Simulation summary

With SCAN+rVV10, we obtain for Ca3VN3 [Cmcm] (remark: doubtful: it includes the strain energy of another functional's geometry) a heat of formation of -1.3 eV atom⁻¹.

Calculations on Zr3Pt3Al2Ga [Amm2] with GGA-PBEsol yield a heat of formation of -1.0 eV atom⁻¹.

With PET-OMat-S (machine-learned potential), we obtain for Nb3VCr2Co2 [Cmmm] a heat of formation of 0.0 eV atom⁻¹.

With r²SCAN, we obtain for ZrTa5Si4 [P4/m] a heat of formation of -0.6 eV atom⁻¹.

Calculations on Zr2Fe2Cu [C2/c] with SOGGA11 (remark: doubtful: it includes the strain energy of another functional's geometry) yield a heat of formation of -0.2 eV atom⁻¹.

With MACE-MPA-0 (machine-learned potential), we obtain for GdSiO [R-3m] a heat of formation of -2.2 eV atom⁻¹.

With r2SCAN+rVV10, we obtain for Y3Pt4As4 [Immm] a heat of formation of -1.1 eV atom⁻¹.

Calculations on Nb4CrCuB4 [P4/m] with r²SCAN (remark: doubtful: it includes the strain energy of another functional's geometry) yield a heat of formation of -0.6 eV atom⁻¹.

Calculations on MnFeSi2 [Fm-3m] with PET-OMat-S (machine-learned potential) yield a heat of formation of -0.4 eV atom⁻¹.

With PET-OMat-S (machine-learned potential), we obtain for Hg3Zn4S3Te4 [R3m] a heat of formation of -0.3 eV atom⁻¹.

Calculations on Sc4RhNi2Zn [R-3m] with HSE yield a heat of formation of -0.6 eV atom⁻¹.

Calculations on Ruddlesden-Popper K3Zn2F7 with LAK (remark: doubtful: it includes the strain energy of another functional's geometry) yield a heat of formation of -3.0 eV atom⁻¹.